Computed values

Calculations on the process H2O + GeF(OH)2(SiH3) → GeF(OH)3 + SiH4 in the aqueous phase (undissociated molecules at 1 mol/L in pure water, no explicit solvent) with ωB97M-V/C-PCM//B3LYP-D4 (remark: checked against only a few measurements) yield a change in Gibbs energy on reaction at 25 °C of -24.5 kJ mol⁻¹. With PBE0-D3(BJ)/SMD//B3LYP-D4, we obtain for the aqueous-phase reaction of Al(OH)2(OAlF(OH)(H2O))(H2O) with HF to give AlF2(OH)(H2O) and Al(OH)3(H2O) (undissociated molecules at 1 mol/L in pure water, no explicit solvent) (remark: checked against only a few measurements; the continuum hydrates HF too weakly) a change in Gibbs energy on reaction at 25 °C of -11.6 kJ mol⁻¹. With LC-ωPBE-D3(BJ)/SMD//B3LYP-D4, we obtain for the aqueous reaction SiF3(N(SiH3)2) + H2SO4 → SiF3(OS(O)2(OH)) + SiH3(NHSiH3) (undissociated molecules at 1 mol/L in pure water, no explicit solvent) (remark: checked against only a few measurements) a change in Gibbs energy on reaction at 25 °C of 15.6 kJ mol⁻¹. With LC-ωPBE-D3(BJ)/SMD//B3LYP-D4, we obtain for the process HCl + SiF2(OSiH3)2 → SiF2Cl(OSiH3) + SiH3(OH) in the aqueous phase (undissociated molecules at 1 mol/L in pure water, no explicit solvent) (remark: checked against only a few measurements) a change in Gibbs energy on reaction at 25 °C of 30.9 kJ mol⁻¹. Calculations on the aq. reaction forming Ti(OH)3(NH2) plus TiCl(OH)3 from HCl plus Ti(OH)3(NHTi(OH)3) (undissociated molecules at 1 mol/L in pure water, no explicit solvent) with PBE0-D3(BJ)/SMD//B3LYP-D4 (remark: checked against only a few measurements) yield a change in Gibbs energy on reaction at 25 °C of -110.8 kJ mol⁻¹. Calculations on the process CH3C(O)OOH + SiH2(OH)(SiH2F) → CH3COOH + SiH2(OH)(OSiH2F) in the aqueous phase (undissociated molecules at 1 mol/L in pure water, no explicit solvent) with r2SCAN-D4/SMD//B3LYP-D4 (remark: checked against only a few measurements) yield a change in Gibbs energy on reaction at 25 °C of -554.7 kJ mol⁻¹. With ωB97M-V/C-PCM//B3LYP-D4, we obtain for the process HF + Si(OH)2(NHSiH3)(CH2SiH3) → SiH3(NH2) + SiF(OH)2(CH2SiH3) in the aqueous phase (undissociated molecules at 1 mol/L in pure water, no explicit solvent) (remark: checked against only a few measurements) a change in Gibbs energy on reaction at 25 °C of -78.3 kJ mol⁻¹. Calculations on the process HF + SiH(GeH3)(SiH3)2 → SiF(GeH3)(SiH3)2 + H2 in the aqueous phase (undissociated molecules at 1 mol/L in pure water, no explicit solvent) with LC-ωPBE-D3(BJ)/SMD//B3LYP-D4 (remark: checked against only a few measurements; the continuum hydrates HF too weakly) yield a change in Gibbs energy on reaction at 25 °C of -61.5 kJ mol⁻¹. Calculations on the aqueous reaction [BF4]⁻ + H2O → HF + [BF3(OH)]⁻ (undissociated molecules at 1 mol/L in pure water, no explicit solvent) with ωB97M-V/C-PCM//B3LYP-D4 (remark: ωB97M-V favors borates' fluorination far too much, to judge by measurements) yield a change in Gibbs energy on reaction at 25 °C of 50.6 kJ mol⁻¹. With LC-ωPBE-D3(BJ)/SMD//B3LYP-D4, we obtain for the process H2O + SiH3Br → HBr + SiH3(OH) in the aqueous phase (undissociated molecules at 1 mol/L in pure water, no explicit solvent) (remark: checked against only a few measurements) a change in Gibbs energy on reaction at 25 °C of 7.1 kJ mol⁻¹. Calculations on the aqueous-phase reaction of Ga(OH)2(OGaF(OH)(H2O))(H2O) with HCl to give GaFCl(OH)(H2O) and Ga(OH)3(H2O) (undissociated molecules at 1 mol/L in pure water, no explicit solvent) with PBE0-D3(BJ)/SMD//B3LYP-D4 (remark: checked against only a few measurements) yield a change in Gibbs energy on reaction at 25 °C of -25.1 kJ mol⁻¹. With DLPNO-CCSD(T)/CBS//B3LYP-D4 plus ωB97M-V/SMD solvation, we obtain for the process H2O + GeH(GeH3)2(SiH3) → GeH4 + GeH(OH)(GeH3)(SiH3) in the aqueous phase (undissociated molecules at 1 mol/L in pure water, no explicit solvent) (remark: checked against only a few measurements) a change in Gibbs energy on reaction at 25 °C of 25.6 kJ mol⁻¹. With r2SCAN-D4/SMD//B3LYP-D4, we obtain for the process H2O2 + GeH(OH)(GeH3)2 → H2O + GeH(OH)(GeH3)(OGeH3) in the aqueous phase (undissociated molecules at 1 mol/L in pure water, no explicit solvent) (remark: checked against only a few measurements) a change in Gibbs energy on reaction at 25 °C of -360.7 kJ mol⁻¹. Calculations on the aqueous conversion of H3PO4 and Si(OH)(SiH3)3 into H2O and Si(SiH3)3(OP(O)(OH)2) (undissociated molecules at 1 mol/L in pure water, no explicit solvent) with PBE0-D3(BJ)/SMD//B3LYP-D4 (remark: checked against only a few measurements) yield a change in Gibbs energy on reaction at 25 °C of 0.4 kJ mol⁻¹. With LC-ωPBE-D3(BJ)/SMD//B3LYP-D4, we obtain for the conversion of [Al(OH)3(NH2)]⁻ and H2O2 to [Al(OH)3(OOH)]⁻ and NH3 in water (undissociated molecules at 1 mol/L in pure water, no explicit solvent) (remark: checked against only a few measurements) a change in Gibbs energy on reaction at 25 °C of -67.3 kJ mol⁻¹. Calculations on the aqueous reaction H2O2 + Si2H6 → H2O + SiH2(OH)(SiH3) (undissociated molecules at 1 mol/L in pure water, no explicit solvent) with DLPNO-CCSD(T)/CBS//B3LYP-D4 plus ωB97M-V/SMD solvation (remark: checked against only a few measurements) yield a change in Gibbs energy on reaction at 25 °C of -417.8 kJ mol⁻¹. With ωB97M-V/C-PCM//B3LYP-D4, we obtain for the process NH2OH + SiH(OSiH3)3 → Si(ONH2)(OSiH3)3 + H2 in the aqueous phase (undissociated molecules at 1 mol/L in pure water, no explicit solvent) (remark: checked against only a few measurements) a change in Gibbs energy on reaction at 25 °C of -78.0 kJ mol⁻¹. Calculations on the process CH3C(O)OOH + SiH(OH)(SiH3)(SnH3) → CH3COOH + Si(OH)2(SiH3)(SnH3) in the aqueous phase (undissociated molecules at 1 mol/L in pure water, no explicit solvent) with r2SCAN-D4/SMD//B3LYP-D4 (remark: checked against only a few measurements) yield a change in Gibbs energy on reaction at 25 °C of -420.4 kJ mol⁻¹. Calculations on the process HF + Ge(OH)(GeH3)3 → H2O + GeF(GeH3)3 in the aqueous phase (undissociated molecules at 1 mol/L in pure water, no explicit solvent) with DLPNO-CCSD(T)/CBS//B3LYP-D4 plus ωB97M-V/SMD solvation (remark: checked against only a few measurements; the continuum hydrates HF too weakly) yield a change in Gibbs energy on reaction at 25 °C of -28.2 kJ mol⁻¹. With DLPNO-CCSD(T)/CBS//B3LYP-D4 plus ωB97M-V/SMD solvation, we obtain for the aqueous reaction H2O2 + [Ga(OH)3(NH2)]⁻ → NH3 + [Ga(OH)3(OOH)]⁻ (undissociated molecules at 1 mol/L in pure water, no explicit solvent) (remark: checked against only a few measurements) a change in Gibbs energy on reaction at 25 °C of -46.6 kJ mol⁻¹. Calculations on the process H2O2 + SiH2(SiH3)2 → H2O + SiH2(SiH3)(OSiH3) in the aqueous phase (undissociated molecules at 1 mol/L in pure water, no explicit solvent) with LC-ωPBE-D3(BJ)/SMD//B3LYP-D4 (remark: checked against only a few measurements) yield a change in Gibbs energy on reaction at 25 °C of -479.0 kJ mol⁻¹. Calculations on the process CH3C(O)OOH + SiH2(OH)(SnH3) → CH3COOH + SiH2(OH)(OSnH3) in the aqueous phase (undissociated molecules at 1 mol/L in pure water, no explicit solvent) with LC-ωPBE-D3(BJ)/SMD//B3LYP-D4 (remark: checked against only a few measurements) yield a change in Gibbs energy on reaction at 25 °C of -456.9 kJ mol⁻¹. Calculations on the process HF + Ge(SiH3)3(SiH2OH) → SiH2F(OH) + GeH(SiH3)3 in the aqueous phase (undissociated molecules at 1 mol/L in pure water, no explicit solvent) with r2SCAN-D4/SMD//B3LYP-D4 (remark: checked against only a few measurements; the continuum hydrates HF too weakly) yield a change in Gibbs energy on reaction at 25 °C of -120.3 kJ mol⁻¹. Calculations on the aqueous reaction Si(CH3)(NH2)2(NHSiH3) + H2O → Si(OH)(CH3)(NH2)2 + SiH3(NH2) (undissociated molecules at 1 mol/L in pure water, no explicit solvent) with DLPNO-CCSD(T)/CBS//B3LYP-D4 plus ωB97M-V/SMD solvation (remark: checked against only a few measurements) yield a change in Gibbs energy on reaction at 25 °C of -39.6 kJ mol⁻¹. Calculations on the process H2O + GaCl2(AsH2)(H2O) → AsH3 + GaCl2(OH)(H2O) in the aqueous phase (undissociated molecules at 1 mol/L in pure water, no explicit solvent) with PBE0-D3(BJ)/SMD//B3LYP-D4 (remark: checked against only a few measurements) yield a change in Gibbs energy on reaction at 25 °C of 12.9 kJ mol⁻¹. Calculations on the process HF + GeH(SiH3)3 → GeF(SiH3)3 + H2 in the aqueous phase (undissociated molecules at 1 mol/L in pure water, no explicit solvent) with r2SCAN-D4/SMD//B3LYP-D4 (remark: checked against only a few measurements; the continuum hydrates HF too weakly) yield a change in Gibbs energy on reaction at 25 °C of -20.0 kJ mol⁻¹. Calculations on the process CH3C(O)OOH + GeH(OH)3 → CH3COOH + Ge(OH)4 in the aqueous phase (undissociated molecules at 1 mol/L in pure water, no explicit solvent) with LC-ωPBE-D3(BJ)/SMD//B3LYP-D4 (remark: checked against only a few measurements) yield a change in Gibbs energy on reaction at 25 °C of -378.9 kJ mol⁻¹. With LC-ωPBE-D3(BJ)/SMD//B3LYP-D4, we obtain for the aqueous reaction H3PO4 + Y(OH)2(OY(OH)2(H2O))(H2O) → Y(OH)2(OP(O)(OH)2)(H2O) + Y(OH)3(H2O) (undissociated molecules at 1 mol/L in pure water, no explicit solvent) (remark: checked against only a few measurements) a change in Gibbs energy on reaction at 25 °C of -37.7 kJ mol⁻¹. With LC-ωPBE-D3(BJ)/SMD//B3LYP-D4, we obtain for the aqueous conversion of H2SO4 and Si(OH)4 into H2O and Si(OH)3(OS(O)2(OH)) (undissociated molecules at 1 mol/L in pure water, no explicit solvent) (remark: checked against only a few measurements) a change in Gibbs energy on reaction at 25 °C of 12.9 kJ mol⁻¹. Calculations on the process H2O2 + SiH(OH)(GeH3)2 → H2O + SiH(OH)(GeH3)(OGeH3) in the aqueous phase (undissociated molecules at 1 mol/L in pure water, no explicit solvent) with LC-ωPBE-D3(BJ)/SMD//B3LYP-D4 (remark: checked against only a few measurements) yield a change in Gibbs energy on reaction at 25 °C of -449.2 kJ mol⁻¹. With ωB97M-V/SMD//B3LYP-D4, we obtain for the process CH3C(O)OOH + SiH(SiH3)(OSiH3)2 → CH3COOH + SiH(OSiH3)3 in the aqueous phase (undissociated molecules at 1 mol/L in pure water, no explicit solvent) (remark: checked against only a few measurements) a change in Gibbs energy on reaction at 25 °C of -555.8 kJ mol⁻¹ and an electronic energy difference ΔEel (products minus reactants) of -565.2 kJ mol⁻¹. With PBE0-D3(BJ)/SMD//B3LYP-D4, we obtain for the process HF + SiH(OH)2(GeH3) → SiHF(OH)2 + GeH4 in the aqueous phase (undissociated molecules at 1 mol/L in pure water, no explicit solvent) (remark: checked against only a few measurements; the continuum hydrates HF too weakly) a change in Gibbs energy on reaction at 25 °C of -131.7 kJ mol⁻¹.